{"formula": "CuAu2BiSe4", "sg": "I-42m", "xc": "DFT-PBEsol", "D(E) averaged from about 0.4 eV below to about 0.4 eV above EF [states/eV per atom]": 0.582, "Voigt–Reuss–Hill shear modulus [GPa]": 9.90, "Young's modulus (Voigt–Reuss–Hill average) [GPa]": 28.31, "stiffness matrix element C11 [GPa]": 76.98, "stiffness matrix element C12 [GPa]": 64.67, "stiffness matrix element C13 [GPa]": 62.50}